Computed values

formula & case & functional & remark & free-surface segregation energy from a substitutional site in bulk W (negative if bound) (solute at its most stable site on either fracture surface) [eV] \\
\hline
tantalum at the Σ5 (310)[001] symmetric tilt grain boundary in bcc tungsten & one solute atom per 0.79 nm² & r2SCAN & not checked against measurements & -0.36 \\